* AgAuBa4O6 [No. 63], La substitutional on Ba (La_Ba), 8g (0.15, 0.93, 0.25), in the defect's most favourable growth limit: r2SCAN with HSE06 band edges energy of formation for net charge +1 with the electron chemical potential at the VBM -0.42 eV, energy of formation for net charge -1 with the electron chemical potential at the VBM 3.77 eV
* Ag10Si4O13 [P-1], Al on Si's site, site 2i at 0.22 0.58 0.75, in equilibrium with the phases into which the crystal would decompose: r2SCAN with HSE06 band edges (remark: further charges may be stable) energy of formation for net charge 0 with the electron chemical potential at the VBM 1.03 eV
* wolframite-type scandium tantalate, W substitutional on Ta (W_Ta), growth conditions giving the lowest defect formation energy: r2SCAN with HSE06 band edges energy of formation for net charge +1 with the electron chemical potential at the VBM -3.65 eV, energy of formation for net charge 0 with the electron chemical potential at the VBM 0.55 eV, energy of formation for net charge -1 with the electron chemical potential at the VBM 5.21 eV, energy of formation for net charge -2 with the electron chemical potential at the VBM 10.30 eV, energy of formation for net charge -3 with the electron chemical potential at the VBM 15.43 eV
* barium cadmium tantalate [No. 164], Ba-on-Cd antisite defect (Ba_Cd), growth conditions giving the lowest defect formation energy: r2SCAN with HSE06 band edges energy of formation for net charge 0 with the electron chemical potential at the VBM 1.51 eV
* LaZnSbO [P4/nmm], Ho on La's site, in the growth that favours it most: r2SCAN with HSE06 band edges energy of formation for net charge 0 with the electron chemical potential at the VBM 0.25 eV
* magnesium orthogermanate [No. 227], Al substitutional on Ge (Al_Ge), growth conditions giving the lowest defect formation energy: r2SCAN with HSE06 band edges (remark: further charges may be stable) energy of formation for net charge 0 with the electron chemical potential at the VBM 1.66 eV
* Nb2O14S3 [No. 33], Mo substitutional on Nb (Mo_Nb), Wyckoff position 4a at (0.06, 0.12, 0), chemical potentials most favourable to the defect: r2SCAN with HSE06 band edges (remark: Its formation energy is below zero at every Fermi level, so either the crystal takes up this defect in bulk, or a competing phase that would limit it isn't listed) energy of formation for net charge +1 with the electron chemical potential at the VBM -2.52 eV, energy of formation for net charge 0 with the electron chemical potential at the VBM -0.25 eV, energy of formation for net charge -1 with the electron chemical potential at the VBM 4.14 eV
* α-Bi2O5Se, O self-interstitial (O_i), growth conditions giving the lowest defect formation energy: r2SCAN+rVV10 with HSE06 band edges (remark: further charges may be stable) energy of formation for net charge 0 with the electron chemical potential at the VBM 0.73 eV, energy of formation for net charge -2 with the electron chemical potential at the VBM 4.69 eV
* InAlN2 [Pna21], In on Al's site, in equilibrium with the phases into which the crystal would decompose: r2SCAN with HSE06 band edges energy of formation for net charge 0 with the electron chemical potential at the VBM 0.46 eV
* indium gallium zinc oxide [No. 160], B substitutional on In (B_In), growth conditions giving the lowest defect formation energy: r2SCAN with HSE06 band edges energy of formation for net charge 0 with the electron chemical potential at the VBM 2.96 eV
* HfSnSi2O7 [C2], Si on Hf's site, in the growth that favours it most: r2SCAN with HSE06 band edges energy of formation for net charge +1 with the electron chemical potential at the VBM 0.98 eV, energy of formation for net charge 0 with the electron chemical potential at the VBM 2.53 eV
* LiBO2 [I-42d], Cl on O's site, in the growth that favours it most: r2SCAN with HSE06 band edges energy of formation for net charge +1 with the electron chemical potential at the VBM -0.79 eV
* bismuth metasilicate [No. 36], Pb substitutional on Bi (Pb_Bi), growth conditions giving the lowest defect formation energy: r2SCAN with HSE06 band edges energy of formation for net charge +1 with the electron chemical potential at the VBM 0.17 eV
* BaTi4O9 [Pmmn], Mn on Ti's site, site 4e at 0.25 0.63 0.25, in the growth that favours it most: r2SCAN with HSE06 band edges (remark: further charges may be stable) energy of formation for net charge +1 with the electron chemical potential at the VBM -0.59 eV, energy of formation for net charge 0 with the electron chemical potential at the VBM 0.32 eV
* Ba2C6MgN6O6 [No. 148], Ba-on-Mg antisite defect (Ba_Mg), in equilibrium with the host's decomposition products: r2SCAN with HSE06 band edges energy of formation for net charge +1 with the electron chemical potential at the VBM 0.05 eV, energy of formation for net charge 0 with the electron chemical potential at the VBM 0.78 eV
* BaMgO8Si2Sr2 [No. 164], Co substitutional on Mg (Co_Mg), growth conditions giving the lowest defect formation energy: r2SCAN with HSE06 band edges (remark: further charges may be stable) energy of formation for net charge 0 with the electron chemical potential at the VBM 0.28 eV
* hafnia [No. 29], Mn substitutional on Hf (Mn_Hf), growth conditions giving the lowest defect formation energy: r2SCAN with HSE06 band edges (remark: further charges may be stable) energy of formation for net charge +1 with the electron chemical potential at the VBM 0.49 eV, energy of formation for net charge 0 with the electron chemical potential at the VBM 1.30 eV, energy of formation for net charge -1 with the electron chemical potential at the VBM 3.59 eV, energy of formation for net charge -2 with the electron chemical potential at the VBM 6.71 eV, energy of formation for net charge -3 with the electron chemical potential at the VBM 12.82 eV
* cubic barium zirconate [No. 221], Cl substitutional on O (Cl_O), growth conditions giving the lowest defect formation energy: r2SCAN with HSE06 band edges (remark: further charges may be stable) energy of formation for net charge +1 with the electron chemical potential at the VBM -1.56 eV
* Ba3O7Sr4 [No. 71], Cl substitutional on O (Cl_O), Wyckoff position 4j (0.5, 0, 0.36), chemical potential limit giving the lowest defect formation energy: r2SCAN with HSE06 band edges (remark: further charges may be stable) energy of formation for net charge +1 with the electron chemical potential at the VBM -2.08 eV, energy of formation for net charge 0 with the electron chemical potential at the VBM 1.77 eV
* dithorium oxide phosphate [No. 64], Gd substitutional on Th (Gd_Th), growth conditions giving the lowest defect formation energy: r2SCAN with HSE06 band edges energy of formation for net charge 0 with the electron chemical potential at the VBM 2.35 eV, energy of formation for net charge -1 with the electron chemical potential at the VBM 3.77 eV
* CaMg3GeN4 [Cm], O on N's site, site 2a at 0.73 0 0.33, in equilibrium with the phases into which the crystal would decompose: r2SCAN with HSE06 band edges (remark: further charges may be stable) energy of formation for net charge +1 with the electron chemical potential at the VBM -0.27 eV
* O8SnTe3 [No. 206], O self-interstitial (O_i), growth conditions giving the lowest defect formation energy: r2SCAN with HSE06 band edges energy of formation for net charge +2 with the electron chemical potential at the VBM -0.10 eV
* KNaNdTaO5 [P4/nmm], K on Na's site, in the growth that favours it most: r2SCAN with HSE06 band edges (remark: further charges may be stable) energy of formation for net charge 0 with the electron chemical potential at the VBM 0.54 eV
* Ca3Al2O6 [I4/mmm], interstitial Ca, in the growth that favours it most: r2SCAN with HSE06 band edges (remark: further charges may be stable) energy of formation for net charge +2 with the electron chemical potential at the VBM -1.71 eV, energy of formation for net charge +1 with the electron chemical potential at the VBM 1.63 eV